Compound & Symmetry & Case & Theory & Result \\
\hline
trigonal Ba24Zr5MoO36 & P-3 & - & r²SCAN & modulus of rigidity (G) 39 GPa; Young modulus 100 GPa \\
Cd2Ge2AsP3 & C2 & (10-1) surface & r2SCAN+rVV10 & surface energy γ 0.91 J m⁻² \\
Pd48AsP15 & Cm & - & r²SCAN & magnetization M 0.00 μB/atom \\
orthorhombic Sr5CaAl2O8F2 & Fmm2 & - & r2SCAN+U, scaled to measurement & Mn²⁺ emission energy (r2SCAN+U) 1.86 eV \\